Calculated properties

PW91 gives Ir2Ru [P-3m1] a density of states within about 0.2 eV of the Fermi level of 0.922 states/eV per atom and a mean Fermi velocity of 6.315 10⁵ m/s.
DFT-PBE predicts that AuPdSn2 [P-3m1] has a density of states within about 0.2 eV of the Fermi level of 0.367 states/eV per atom and a mean Fermi velocity of 9.283 10⁵ m/s.
DFT-PBEsol predicts that the (100) surface plane of manganese monophosphide [Pnma] (thickness t = 10.3 Å) has a density of states within about 0.2 eV of the Fermi level of 0.798 states/eV per atom, a spin polarisation near the Fermi level of -14.42 % and a largest spin moment on one atom of 1.992 μB.
r2SCAN+rVV10 gives a (110) thin film of AgSc (about 10 Å thick, with lithium in place of the outermost scandium) a density of states within about 0.2 eV of the Fermi level of 0.469 states/eV per atom.